Computed values

[DFT (r2SCAN)] Ru (ruthenium metal) (Fm-3m), (111)[1-10] shear loading, all other σ_ij = 0 (remark: not checked against measurements; in r2SCAN an instability sets in before the peak): engineering shear strain at the peak stress = 21 %
[DFT (PBEsol)] GaSb (gallium(III) antimonide) (F-43m), (110)[1-10] shear loading, all other σ_ij = 0 (remark: not checked against measurements): engineering shear strain at the peak stress = 24.5 %